Calculated properties

At the DFT (LDA) level, InGaSb2(11-20) (P3m1) (film 8.8 angstroms in thickness) shows an ionisation energy of 5.0 eV.
At the PBE+D3(BJ) level, TiSSe (P3m1) shows a cell parameter a of 3.418 Å and a unit-cell parameter c of 17.17 Å.